DFT results

At the derived from r²SCAN and from AFQMC on cohesion (with the RPA's size correction) level, Be2SiON2 (space group I-4m2, tetragonal) shows an E_coh/V (AFQMC) of 0.76 eV/Å³. According to derived from r²SCAN and from AFQMC on cohesion (with the RPA's size correction), Al2CuPN4 (space group Pc, monoclinic) has an E_coh/V (AFQMC) of 0.518 eV/Å³.